Relaxed structures from a DFT study of these cases:
- RuO4 adsorbed on a full inhibitor layer of 1-octanethiol (bound by OctSH → C8H17S* + ½ H2; 6.1 per nm²) on bare Cu(111)
- the reaction RuO4 → RuO3* + O* at a full inhibitor layer of 1-octanethiol (bound by OctSH → C8H17S* + ½ H2; 6.1 per nm²) on bare Cu(111)
- the reaction [C8H17S]* + RuO4 → [C8H17S]ORuO3* at a full inhibitor layer of 1-octanethiol (bound by OctSH → C8H17S* + ½ H2; 6.1 per nm²) on bare Cu(111)
- RuO4 adsorbed on a full inhibitor layer of 1-octanethiol (bound by OctSH → C8H17S* + ½ H2; 6.1 per nm²), less one molecule per cell, on bare Cu(111)
- the reaction RuO4 → RuO3* + O* at a full inhibitor layer of 1-octanethiol (bound by OctSH → C8H17S* + ½ H2; 6.1 per nm²), less one molecule per cell, on bare Cu(111)

They can include metastable forms and reference structures, such as a clean host or a free molecule. Learned potentials proposed many of the starting structures, and made any amorphous part.

A slab (C72Cu108H153S9), relaxed in r2SCAN+rVV10 with the first 54 atoms held:
342
Lattice="13.0813 0 0 -6.5407 11.3288 0 0 0 32.5" pbc="T T F"
Cu 2.907 0 6
Cu 7.267 0 6
Cu 11.628 0 6
Cu 0.727 1.259 6
Cu 5.087 1.259 6
Cu 9.448 1.259 6
Cu -1.454 2.518 6
Cu 2.907 2.518 6
Cu 7.267 2.518 6
Cu 0.727 3.776 6
Cu 5.087 3.776 6
Cu 9.448 3.776 6
Cu -1.454 5.035 6
Cu 2.907 5.035 6
Cu 7.267 5.035 6
Cu -3.634 6.294 6
Cu 0.727 6.294 6
Cu 5.087 6.294 6
Cu -1.454 7.553 6
Cu 2.907 7.553 6
Cu 7.267 7.553 6
Cu -3.634 8.811 6
Cu 0.727 8.811 6
Cu 5.087 8.811 6
Cu -5.814 10.07 6
Cu -1.453 10.07 6
Cu 2.907 10.07 6
Cu 1.454 0 8.056
Cu 5.814 0 8.056
Cu 10.174 0 8.056
Cu -0.727 1.259 8.056
Cu 3.634 1.259 8.056
Cu 7.994 1.259 8.056
Cu 1.454 2.518 8.056
Cu 5.814 2.518 8.056
Cu 10.174 2.518 8.056
Cu -0.727 3.776 8.056
Cu 3.634 3.776 8.056
Cu 7.994 3.776 8.056
Cu -2.907 5.035 8.056
Cu 1.454 5.035 8.056
Cu 5.814 5.035 8.056
Cu -0.727 6.294 8.056
Cu 3.634 6.294 8.056
Cu 7.994 6.294 8.056
Cu -2.907 7.553 8.056
Cu 1.454 7.553 8.056
Cu 5.814 7.553 8.056
Cu -5.087 8.811 8.056
Cu -0.727 8.811 8.056
Cu 3.634 8.811 8.056
Cu -2.907 10.07 8.056
Cu 1.454 10.07 8.056
Cu 5.814 10.07 8.056
Cu 2.17 1.238 10.134
Cu 6.531 1.238 10.133
Cu 10.89 1.244 10.134
Cu 0 2.518 10.101
Cu 4.369 2.518 10.105
Cu 8.725 2.514 10.103
Cu 2.171 3.748 10.088
Cu 6.534 3.757 10.103
Cu 10.902 3.753 10.101
Cu -0.02 5.02 10.126
Cu 4.338 5.017 10.095
Cu 8.696 5.016 10.101
Cu -2.186 6.279 10.104
Cu 2.169 6.291 10.097
Cu 6.531 6.278 10.123
Cu 0 7.521 10.101
Cu 4.354 7.534 10.079
Cu 8.708 7.544 10.076
Cu -2.189 8.8 10.128
Cu 2.168 8.804 10.126
Cu 6.53 8.806 10.124
Cu -4.355 10.076 10.105
Cu 0.002 10.072 10.101
Cu 4.358 10.067 10.098
Cu -2.181 11.316 10.107
Cu 2.18 11.311 10.109
Cu 6.541 11.312 10.095
Cu -1.439 2.531 12.144
Cu 2.921 2.544 12.121
Cu 7.271 2.532 12.116
Cu 2.883 5.001 12.112
Cu 5.011 6.289 12.116
Cu 9.397 6.326 12.079
Cu -1.466 7.464 12.141
Cu 2.885 7.476 12.141
Cu 7.231 7.471 12.147
Cu -3.635 8.796 12.138
Cu 0.732 8.794 12.131
Cu 5.092 8.778 12.132
Cu -5.802 10.107 12.136
Cu -1.448 10.107 12.135
Cu 2.914 10.088 12.147
Cu 0.748 1.253 12.151
Cu 5.118 1.279 12.162
Cu 9.476 1.258 12.162
Cu 0.761 3.721 12.173
Cu 9.456 3.747 12.153
Cu 5.082 3.783 12.19
Cu -1.43 4.993 12.162
Cu 7.307 4.985 12.177
Cu 0.753 6.292 12.176
Cu -3.618 11.29 12.193
Cu 0.739 11.282 12.193
Cu 5.098 11.253 12.152
S 12.341 1.165 13.923
S 5.888 5.094 13.94
S 10.152 5.052 13.886
S -0.768 8.736 13.877
S 3.625 8.694 13.902
S 7.922 8.764 13.886
S 8.103 1.136 13.976
S 3.721 1.179 13.964
S 0.748 4.979 14.032
H 2.637 3.873 15.094
H 1.064 7.718 15.07
H 5.453 7.72 15.144
H -3.362 7.765 15.149
H 0.968 0.023 15.182
H 2.835 10.812 15.194
H -1.539 10.884 15.205
H 1.121 1.781 15.324
H 9.567 3.219 15.325
C 2.047 4.763 15.33
H 2.706 5.636 15.308
C 0.372 8.525 15.32
C -4.013 8.623 15.333
H -3.402 9.529 15.328
C 9.117 0.524 15.406
C 4.755 0.604 15.392
C 0.414 0.949 15.36
H 10.041 1.104 15.401
H 5.684 1.176 15.363
H 4.984 3.372 15.376
H 6.759 3.372 15.362
H -1.779 3.616 15.404
C 5.871 4.007 15.434
C 10.291 4.032 15.417
C 4.749 8.526 15.363
H 0.937 9.457 15.394
H 5.305 9.466 15.417
H -0.908 7.259 16.474
H 11.998 0.083 16.632
H 0.649 3.746 16.597
C 1.298 4.63 16.65
H 9.015 5.277 16.614
H 6.687 5.586 16.636
H -2.371 5.736 16.649
H 3.477 7.277 16.558
H 7.705 7.538 16.578
C -0.422 8.236 16.577
C 3.945 8.266 16.622
C -4.815 8.479 16.611
H 7.469 0.035 16.695
H 3.088 0.198 16.681
C 8.351 0.686 16.703
C 3.999 0.806 16.689
C -0.373 0.918 16.657
H -0.982 1.827 16.731
C 5.871 4.857 16.691
C 10.034 4.873 16.651
H 4.942 5.437 16.733
H -1.231 8.968 16.675
H 3.119 8.982 16.683
H 7.516 9.277 16.663
H 7.966 1.712 16.773
H 3.66 1.849 16.751
H 0.622 5.487 16.754
H 2.84 3.67 17.827
H 1.239 7.518 17.763
H 5.614 7.637 17.839
H -3.19 7.726 17.816
C 0.441 8.268 17.835
C 9.203 0.391 17.934
C 4.834 0.477 17.923
C 0.508 0.802 17.897
H 5.748 1.08 17.918
H 10.075 1.054 17.94
H 1.244 1.616 17.906
H 9.606 3.173 17.902
H 6.99 3.509 17.944
C 10.233 4.073 17.933
C 2.174 4.54 17.891
H 2.827 5.42 17.946
C 4.793 8.36 17.887
C -3.943 8.521 17.862
H 0.948 9.24 17.897
H 5.266 9.35 17.929
H -3.386 9.466 17.884
H 3.062 10.701 17.878
H -1.376 10.76 17.882
H -5.451 11.201 17.852
H 5.256 3.232 17.964
H -1.809 3.722 17.979
C 6.018 4.021 17.957
H 0.698 3.56 19.116
H -0.85 7.06 19.063
H 3.536 7.135 19.135
H 7.809 7.417 19.139
C -0.362 8.044 19.109
C -4.753 8.383 19.145
H 12.048 0.01 19.173
H 3.154 0.125 19.221
C 8.424 0.561 19.23
C 4.074 0.72 19.22
C -0.302 0.828 19.188
H -0.894 1.752 19.226
C 1.333 4.455 19.16
C 5.893 4.838 19.235
C 9.914 4.859 19.196
H 8.858 5.159 19.184
H 0.643 5.31 19.187
H 6.621 5.659 19.218
H -2.588 5.791 19.202
C 3.986 8.136 19.159
H -1.178 8.776 19.155
H 3.14 8.833 19.181
H 7.537 9.144 19.161
H 1.022 11.21 19.23
H 7.998 1.575 19.265
H 3.745 1.769 19.252
H 4.904 5.313 19.263
C 0.546 0.721 20.448
H 9.65 3.13 20.444
H 2.841 3.582 20.428
C 2.15 4.436 20.442
H 1.267 7.381 20.354
H 5.647 7.589 20.414
H -3.127 7.732 20.393
C 0.472 8.138 20.379
C 4.806 8.292 20.432
C -3.915 8.494 20.41
H 0.987 9.108 20.399
H 5.258 9.294 20.449
H -3.395 9.461 20.417
H 3.149 10.645 20.446
H -1.336 10.687 20.444
H -5.416 11.117 20.417
C 9.259 0.325 20.48
C 4.885 0.409 20.469
H 5.808 0.999 20.463
H 10.113 1.011 20.483
H 1.288 1.53 20.461
H 5.396 3.159 20.473
H 7.1 3.572 20.488
H -1.809 3.799 20.481
C 6.091 4.007 20.493
C 10.208 4.075 20.467
H 2.784 5.331 20.478
H -0.857 7.011 21.644
C -0.274 0.758 21.73
H 0.672 3.478 21.684
C 1.299 4.379 21.704
C 9.867 4.823 21.748
H 8.799 5.078 21.749
H 0.603 5.229 21.711
H 3.554 7.08 21.696
H 7.856 7.372 21.692
C -0.341 7.981 21.656
C 3.999 8.084 21.706
C -4.726 8.35 21.69
H -1.136 8.737 21.676
H 3.15 8.778 21.72
H 7.548 9.094 21.701
H 5.537 11.267 21.719
H 3.192 0.099 21.763
C 8.469 0.494 21.77
C 4.124 0.676 21.76
H 8.029 1.501 21.798
H -0.869 1.682 21.758
H 3.816 1.73 21.788
C 5.88 4.784 21.784
H 4.863 5.193 21.798
H 6.554 5.65 21.808
H -2.677 5.779 21.768
H 1.078 11.129 21.771
H 1.274 7.317 22.906
H -3.095 7.731 22.938
C 0.498 8.091 22.922
H 1.034 9.047 22.913
H -3.374 9.455 22.94
C 9.308 0.274 23.021
C 4.929 0.352 23.012
C 0.572 0.664 22.993
H 5.861 0.923 22.997
H 10.157 0.964 23.009
H 1.298 1.486 23.003
H 5.462 3.047 22.964
H 9.681 3.064 22.959
H 2.829 3.552 22.966
H 7.132 3.565 23.034
H -1.809 3.797 23.007
C 6.099 3.935 23.029
C 10.199 4.029 23.004
C 2.127 4.395 22.981
H 2.748 5.299 22.988
H 5.656 7.546 22.959
C 4.824 8.257 22.974
C -3.887 8.486 22.953
H 5.285 9.252 22.966
H -1.311 10.627 22.98
H 3.205 10.599 22.986
H -5.373 11.073 22.955
C 1.283 4.345 24.246
H -0.871 7.033 24.229
C -0.317 7.976 24.201
C -4.695 8.351 24.235
C 8.524 0.449 24.314
C 4.175 0.635 24.304
C -0.251 0.683 24.273
H -0.861 1.589 24.337
H 0.68 3.434 24.278
C 5.804 4.674 24.326
C 9.822 4.748 24.29
H 8.747 4.948 24.323
H 0.599 5.196 24.291
H 3.556 7.086 24.291
H 7.893 7.377 24.283
C 4.021 8.074 24.255
H -1.049 8.784 24.281
H 3.219 8.813 24.333
H 7.607 9.115 24.297
H 5.607 11.159 24.316
H 3.259 0.041 24.368
H 8.094 1.453 24.379
H 3.885 1.688 24.366
H 4.754 4.972 24.372
H 6.404 5.583 24.411
H -2.748 5.711 24.37
H 1.156 11.064 24.375
H 1.901 4.366 25.146
H 0.32 8.012 25.088
H 4.654 8.173 25.14
H -4.062 8.444 25.121
H 9.159 0.301 25.19
H 4.784 0.407 25.181
H 0.386 0.647 25.16
H 6.014 4.053 25.199
H 10.078 4.159 25.173

A slab (C72Cu108H153O4RuS9), relaxed in r2SCAN+rVV10 with the first 54 atoms held:
347
Lattice="13.0813 0 0 -6.5407 11.3288 0 0 0 35" pbc="T T F"
Cu 2.907 0 6
Cu 7.267 0 6
Cu 11.628 0 6
Cu 0.727 1.259 6
Cu 5.087 1.259 6
Cu 9.448 1.259 6
Cu -1.454 2.518 6
Cu 2.907 2.518 6
Cu 7.267 2.518 6
Cu 0.727 3.776 6
Cu 5.087 3.776 6
Cu 9.448 3.776 6
Cu -1.454 5.035 6
Cu 2.907 5.035 6
Cu 7.267 5.035 6
Cu -3.634 6.294 6
Cu 0.727 6.294 6
Cu 5.087 6.294 6
Cu -1.454 7.553 6
Cu 2.907 7.553 6
Cu 7.267 7.553 6
Cu -3.634 8.811 6
Cu 0.727 8.811 6
Cu 5.087 8.811 6
Cu -5.814 10.07 6
Cu -1.453 10.07 6
Cu 2.907 10.07 6
Cu 1.454 0 8.055
Cu 5.814 0 8.055
Cu 10.174 0 8.055
Cu -0.727 1.259 8.055
Cu 3.634 1.259 8.055
Cu 7.994 1.259 8.055
Cu 1.454 2.518 8.055
Cu 5.814 2.518 8.055
Cu 10.174 2.518 8.055
Cu -0.727 3.776 8.055
Cu 3.634 3.776 8.055
Cu 7.994 3.776 8.055
Cu -2.907 5.035 8.055
Cu 1.454 5.035 8.055
Cu 5.814 5.035 8.055
Cu -0.727 6.294 8.055
Cu 3.634 6.294 8.055
Cu 7.994 6.294 8.055
Cu -2.907 7.553 8.055
Cu 1.454 7.553 8.055
Cu 5.814 7.553 8.055
Cu -5.087 8.811 8.055
Cu -0.727 8.811 8.055
Cu 3.634 8.811 8.055
Cu -2.907 10.07 8.055
Cu 1.454 10.07 8.055
Cu 5.814 10.07 8.055
Cu 4.346 2.483 10.041
Cu 2.147 1.211 10.099
Cu 6.541 1.24 10.139
Cu 10.895 1.244 10.139
Cu 0.003 2.533 10.133
Cu 8.721 2.504 10.127
Cu 2.132 3.785 10.063
Cu 6.571 3.76 10.079
Cu 10.896 3.757 10.118
Cu 4.339 5.03 10.062
Cu 8.709 5.019 10.147
Cu -2.182 6.272 10.117
Cu 2.17 6.299 10.104
Cu 6.541 6.278 10.135
Cu 0 7.527 10.082
Cu 4.359 7.542 10.075
Cu 8.724 7.525 10.096
Cu -2.186 8.795 10.116
Cu 2.176 8.807 10.127
Cu 6.535 8.796 10.121
Cu -4.355 10.06 10.095
Cu 0.004 10.073 10.09
Cu 4.361 10.068 10.11
Cu -2.18 11.313 10.12
Cu 2.183 11.307 10.114
Cu 6.529 11.311 10.095
Cu -0.034 5.014 10.174
Cu 2.82 2.477 11.971
Cu 5.092 3.801 11.958
Cu 2.902 5.051 12.096
Cu 0.749 6.318 12.147
Cu 5.051 6.276 12.109
Cu -1.455 7.484 12.121
Cu 2.906 7.49 12.145
Cu -3.614 8.821 12.129
Cu 0.737 8.796 12.114
Cu 5.11 8.774 12.135
Cu -5.798 10.116 12.118
Cu -1.447 10.111 12.131
Cu 5.066 1.205 12.167
Cu 9.472 1.233 12.176
Cu 0.701 1.254 12.161
Cu -1.455 2.541 12.156
Cu 7.306 2.537 12.187
Cu 9.445 3.705 12.184
Cu 7.267 5.03 12.238
Cu -3.635 6.33 12.156
Cu 7.261 7.498 12.161
Cu 2.92 10.083 12.176
Cu -3.618 11.325 12.208
Cu 0.745 11.26 12.189
Cu 5.095 11.255 12.177
Cu -1.523 5.021 12.258
Cu 0.674 3.791 12.361
O 5.687 2.632 13.429
O 2.657 3.657 13.472
S -0.79 8.799 13.845
S 12.333 1.185 13.95
S 3.659 8.708 13.907
S 8.008 8.775 13.886
S 8.175 1.02 14.016
S 9.905 4.933 14.024
S 0.391 5.358 14.098
S 3.5 0.862 14.308
O 4.856 5.166 14.293
S 6.452 5.412 14.395
Ru 4.161 3.089 14.451
H 1.249 8.27 15.014
H 2.624 5.251 15.109
H -3.425 7.484 15.074
H 5.561 7.848 15.126
C -3.946 8.415 15.309
C 4.824 8.62 15.349
C 0.355 8.822 15.299
H -3.218 9.225 15.327
H -1.653 10.512 15.322
H 3.087 10.945 15.348
H -5.725 11.24 15.257
C 0.337 0.879 15.425
H 1.111 1.647 15.399
H -1.564 3.765 15.384
H 5.33 9.589 15.376
H 0.635 9.871 15.421
C 9.217 0.62 15.485
H 5.553 0.802 15.543
H 10.046 1.331 15.465
C 1.629 5.485 15.476
C 4.635 0.209 15.59
H 6.478 3.328 15.559
C -2.228 4.607 15.591
H 7.97 4.226 15.688
H -1.61 5.495 15.714
C 6.892 4.316 15.757
H 1.617 6.537 15.76
O 4.077 3.242 16.169
H -0.587 7.208 16.348
H 1.222 3.571 16.371
H 7.643 7.496 16.526
C -0.327 8.257 16.531
H 3.632 7.321 16.556
C -4.731 8.326 16.599
C 4.06 8.328 16.624
H 11.835 0.165 16.694
C -0.451 0.917 16.718
H 9.459 3.426 16.743
C 1.206 4.628 16.658
H -1.274 8.78 16.694
H 3.217 9.022 16.718
H 7.744 9.231 16.723
H 7.591 0.009 16.76
C 8.402 0.744 16.762
H 7.913 1.724 16.791
H -0.949 1.889 16.812
C 9.993 4.379 16.818
C 3.932 0.33 16.927
H 0.169 4.869 16.91
H 9.237 5.167 16.896
H 5.389 5.287 16.935
H 3.479 1.323 16.992
H -3.425 10.93 16.973
C 6.41 4.912 17.071
H 7.04 5.772 17.322
H -3.209 7.253 17.701
H 1.438 7.762 17.673
H 3.033 4.333 17.765
H 5.753 7.7 17.802
C -3.828 8.152 17.817
C 0.533 8.366 17.789
C 0.44 0.683 17.937
H 1.258 1.413 17.94
C 2.07 4.833 17.905
C 4.938 8.427 17.869
H -3.127 8.993 17.872
H 0.879 9.401 17.906
H 5.414 9.417 17.907
H -5.621 11.028 17.857
C 9.253 0.559 18.016
H 2.287 5.901 18.028
H 3.263 10.94 17.95
C 4.86 0.158 18.12
H 5.673 0.89 18.054
H 10.017 1.344 18.057
H 5.686 3.147 18.053
H -1.496 3.609 18.068
C -2.263 4.391 18.101
H -1.205 10.499 18.105
C 6.42 3.938 18.241
H -1.72 5.341 18.167
H 7.403 3.459 18.316
H -0.587 6.92 18.927
H 1.022 3.31 19.022
H 3.688 7.197 19.108
H 7.812 7.202 19.097
C -0.209 7.943 19.052
C -4.611 8.078 19.12
H 11.938 0.025 19.237
C 1.38 4.336 19.172
C 4.153 8.19 19.152
H -1.098 8.572 19.175
H 3.322 8.905 19.208
H 7.802 8.947 19.187
C 8.438 0.574 19.303
C -0.328 0.758 19.25
H -0.815 1.739 19.33
H 9.421 3.267 19.297
H 1.16 11.09 19.279
C 4.105 0.347 19.425
H 7.85 1.499 19.355
C 9.965 4.218 19.351
H 0.481 4.94 19.351
H 9.198 5.004 19.378
H -3.304 11.005 19.44
H 3.691 1.365 19.451
H 5.127 5.134 19.479
C 6.11 4.65 19.551
H 6.836 5.462 19.693
H 1.464 7.295 20.245
H 3.062 3.638 20.329
H -3.057 7.159 20.299
C 0.64 8.016 20.315
C 2.26 4.384 20.415
H 5.797 7.541 20.377
C -3.733 8.022 20.362
C 4.996 8.288 20.415
H -3.085 8.908 20.387
H 1.115 9.005 20.374
H 5.497 9.265 20.447
H -5.52 10.873 20.409
C 0.536 0.527 20.483
H 1.355 1.258 20.501
H 2.765 5.358 20.466
H 3.361 10.86 20.487
C 9.295 0.444 20.556
H 10.013 1.273 20.593
H -1.55 3.459 20.615
C -2.3 4.26 20.633
H -1.168 10.426 20.63
C 4.947 0.109 20.667
H 5.804 0.79 20.668
H 5.372 2.983 20.697
H -1.729 5.196 20.665
H 7.109 3.215 20.796
C 6.151 3.751 20.776
H -0.642 6.792 21.545
H 7.913 7.056 21.638
C -0.146 7.77 21.597
H 0.947 3.207 21.658
C 1.483 4.163 21.707
H 3.683 7.117 21.652
C -4.533 7.952 21.654
C 4.187 8.092 21.69
H -0.957 8.504 21.673
H 3.382 8.837 21.73
H 7.854 8.801 21.698
C 8.491 0.412 21.849
C -0.248 0.601 21.786
H 0.706 4.935 21.794
H 1.251 10.894 21.824
H 5.489 11.184 21.77
H 7.863 1.31 21.914
H -0.753 1.574 21.853
H 9.356 3.215 21.867
C 9.944 4.142 21.898
H 9.214 4.962 21.93
H -3.26 10.945 21.932
C 4.155 0.279 21.953
H 3.748 1.3 21.994
C 5.982 4.517 22.08
H 5.026 5.056 22.064
H 6.762 5.287 22.148
H 1.492 7.063 22.793
H 3.107 3.394 22.885
H -2.988 7.078 22.866
H 5.796 7.397 22.927
C 0.715 7.833 22.852
C -3.669 7.936 22.907
H -3.027 8.825 22.911
H 1.25 8.79 22.87
C 0.611 0.393 23.026
H 1.41 1.144 23.04
C 2.357 4.19 22.953
H 2.921 5.131 22.97
C 5.025 8.173 22.959
H 5.564 9.128 22.973
H -5.421 10.754 22.951
H 3.471 10.764 23.007
C 9.364 0.315 23.093
H 10.041 1.177 23.125
H -1.578 3.333 23.136
C 4.97 0.008 23.208
H 5.837 0.675 23.226
H 5.308 2.832 23.224
C -2.293 4.165 23.165
H -1.683 5.076 23.167
H -1.159 10.322 23.155
H 7.029 3.136 23.342
C 6.051 3.632 23.315
C -0.072 7.669 24.145
C 1.567 4.049 24.246
H -0.617 6.722 24.161
H 7.955 7.005 24.215
H 3.67 7.072 24.247
C -4.483 7.889 24.193
C 4.205 8.025 24.233
C -0.179 0.453 24.326
H 1.01 3.109 24.266
H -0.81 8.466 24.266
H 3.457 8.818 24.319
H 7.947 8.764 24.28
C 8.568 0.236 24.388
H -0.703 1.408 24.427
C 9.96 4.094 24.438
H 0.844 4.861 24.351
H 1.374 10.687 24.397
H 5.606 10.993 24.367
C 4.164 0.174 24.489
H 7.929 1.115 24.514
H 9.375 3.171 24.475
H 9.259 4.931 24.494
H -3.228 10.816 24.51
H 3.765 1.19 24.571
C 5.824 4.394 24.612
H 4.836 4.861 24.621
H 6.563 5.19 24.736
H 0.586 7.688 25.017
H 2.22 4.067 25.122
H -3.84 7.858 25.075
H 4.837 8.063 25.123
H 0.473 0.338 25.195
H 9.225 0.174 25.258
H 10.588 4.125 25.331
H -1.769 11.311 25.376
H 5.892 3.739 25.483
